DFT results

Cu3Ga in P6_3/mmc by r2SCAN meta-GGA -> shear modulus 52 GPa, Young's modulus 139 GPa
BaAg2In2(001) slab in Pnma by r2SCAN meta-GGA -> surface energy 0.67 J/m2
TiCu3(110) slab in Fm-3m by r²SCAN+rVV10 -> work function 4.48 eV
Hf2NbC2 in C2/c, dilute Ru solute by r2SCAN meta-GGA -> heat of solution of Ru 1.44 eV, heat of solution of Ru at saturation 2.73 eV, change of volume by one atom of Ru -4.3 Å³